When Na in #229 (P = 2 GPa) is calculated with PW91, the theoretical electronic band gap is 0.00 eV. In the lab, Na (bcc, Im-3m) at ambient pressure shows a band gap of 0 eV (a metal, no gap).
We ran HSE06@PBE on CdMgSe2 in #156 and found that its theoretical electronic band gap is 2.25 eV.
When rhombohedral KNbO3 is calculated with HSE06@PBE, the theoretical electronic band gap is 4.00 eV.
When SnGeO4 in #109 is calculated with PBEsol, the theoretical electronic band gap is 1.03 eV.
When Hf2Au in I4/mmm (+2.4% biaxial strain in the (001) plane, other dimensions held) is calculated with PBE+rVV10L, the theoretical electronic band gap is 0.00 eV.
When antifluorite Li2Te in #225 (+2.4% strain along [111], no Poisson relaxation) is calculated with HSE06, the theoretical electronic band gap is 3.58 eV.
We ran PBE on VMo2B6 in #166 and found that its theoretical electronic band gap is 0.00 eV.
When 2H-LiNbS2 in P63/mmc (-0.5% uniaxial strain along [0001]) is calculated with HSE06, the theoretical electronic band gap is 1.15 eV.